Crystal; System; Theory; Remark; Ru solute magnetic moment [Bohr magnetons]
Ru at the Σ17 (410)[001] symmetric tilt grain boundary in fcc Cu; substituting for Cu, 3.79 solute atoms per nm²; GGA-PBEsol; the functionals differ on the solute's moment; 0.00